At the HSE06 level, cubic Co₃Si (space group Pm3̄m) ((111) plane strained biaxially by -0.75%) shows a lowest zone-centre optic mode frequency (negative when imaginary) of 188.8 1/cm.
According to PBEsol, orthorhombic Ga₃AlAs₂Sb₂ (space group Pmm2) has a lowest zone-centre optic mode frequency (negative when imaginary) of 49.33 1/cm.
According to HSE06, hexagonal TaCuGe (space group P6₃/mmc) (fixed ZrCuGe cell) has a lowest zone-centre optic mode frequency (negative when imaginary) of 79.62 1/cm.
At the PET-MAD-S 1.6 (machine-learned potential) level, orthorhombic Zr₃Ru (space group Immm) shows a lowest zone-centre optic mode frequency (negative when imaginary) of 104.2 1/cm.
According to r²SCAN, Ta5Pd2 (space group I4/mmm) has a lowest zone-centre optic mode frequency (negative when imaginary) of 68.19 1/cm.
According to HISS, orthorhombic MgGa₂SnN₄ (space group Pmm2) has a lowest zone-centre optic mode frequency (negative when imaginary) of 143.4 1/cm.
According to HSE06, tetragonal CaMg₂Ag₂ (space group I4/mmm) ((100) plane strained biaxially by +1%) has a lowest zone-centre optic mode frequency (negative when imaginary) of 79.29 1/cm.
According to r²SCAN, cubic Be₄Se₃O (space group P4̄3m) (uniaxial strain ∥ [110]: -2%) has a lowest zone-centre optic mode frequency (negative when imaginary) of 152.7 1/cm, a ⟨ε∞⟩ of 5.514 and an isotropically averaged refractive index n(λ → ∞) of 2.348.
According to PBEsol, monoclinic GaAl₃PAs₃ (space group Cm) ((010) plane strained biaxially by -1.5%) has a lowest zone-centre optic mode frequency (negative when imaginary) of 64.65 1/cm, a ⟨ε∞⟩ of 9.894 and an isotropically averaged refractive index n(λ → ∞) of 3.146.
At the r²SCAN level, monoclinic Sc₄SbTe₄ (space group C2/m) (-3% strain along the [001] axis, no transverse cell relaxation) shows a lowest zone-centre optic mode frequency (negative when imaginary) of 66.56 1/cm.
According to AM05, PdTe2 (space group P-3m1) (-2.25% uniaxial strain along [0001], other dimensions held) has a lowest zone-centre optic mode frequency (negative when imaginary) of 80.52 1/cm.
At the LDA level, D03 triiron aluminide (remark: doubtful: the run may have ended in a false, metastable or unconverged electronic or spin state) shows a lowest zone-centre optic mode frequency (negative when imaginary) of 240.0 1/cm.
According to PBEsol, CaY3Pt4Zn2 (space group C2) (on the lattice of CaY3Pt4Cd2) has a lowest zone-centre optic mode frequency (negative when imaginary) of 61.72 1/cm.
According to PET-OMat-S (machine-learned potential), Cd2SeTe (space group R-3m) has a lowest zone-centre optic mode frequency (negative when imaginary) of -33.77 1/cm.
According to optB88-vdW, tetragonal tantalum tetratelluride (TaTe₄) (space group P4/mcc) (uniaxial strain ∥ [001]: +1.6%) has a lowest zone-centre optic mode frequency (negative when imaginary) of 32.71 1/cm.
According to r²SCAN, triclinic Zn₃CdGa₂P₂N₈ (space group P1) has a lowest zone-centre optic mode frequency (negative when imaginary) of 106.3 1/cm.
At the PBEsol level, monoclinic InGaB₂P₃Sb (space group Cm) shows a lowest zone-centre optic mode frequency (negative when imaginary) of 47.44 1/cm.
According to PET-OMat-S (machine-learned potential), rhombohedral Ti₂Ru₃Ni (space group R3̄m) has a lowest zone-centre optic mode frequency (negative when imaginary) of -76.76 1/cm.
According to PBEsol, orthorhombic PdSe₂F (space group C222₁) has a lowest zone-centre optic mode frequency (negative when imaginary) of 55.34 1/cm.
At the HSE06 level, monoclinic YBS₃ (space group C2/m) (+2.25% (001) biaxial strain, out-of-plane dimension fixed) shows a lowest zone-centre optic mode frequency (negative when imaginary) of 98.06 1/cm.
According to r²SCAN, Li2BiSbO4 (space group P2/m) has a lowest zone-centre optic mode frequency (negative when imaginary) of -314.0 1/cm, a ⟨ε∞⟩ of 5.968 and an isotropically averaged refractive index n(λ → ∞) of 2.443.
At the rVV10 level, alpha-nitrogen (space group Pa3̄) (4.5 GPa) (remark: doubtful: two programs disagree under rVV10) shows a lowest zone-centre optic mode frequency (negative when imaginary) of 37.98 1/cm.
At the SevenNet-0 (machine-learned potential) level, tetragonal CeScSi (space group I4/mmm) ((001) plane strained biaxially by -1%) shows a lowest zone-centre optic mode frequency (negative when imaginary) of 62.33 1/cm.
At the r²SCAN level, trigonal Ga₃NAs₂ (space group P3m1) (+2.4% (101̄0) biaxial strain, out-of-plane dimension fixed) shows a lowest zone-centre optic mode frequency (negative when imaginary) of 61.12 1/cm.